Crystal, System, Method, Remark, "r(In-O), bond formed, in the product geometry [Å]"
hydroxylated rutile SnO₂(110) with 4.7 terminal OH and 4.7 bridging OH per nm², "reaction O-H* + InCp → O-In* + CpH (first ligand exchange), 1.29 nm² cell", r2SCAN+rVV10, sensitive to the slab's thickness, 2.32